DFT results

CaZrN₂ (calcium zirconium nitride) (R-3m) was studied in HSE, where its theoretical band gap equals 1.42 eV.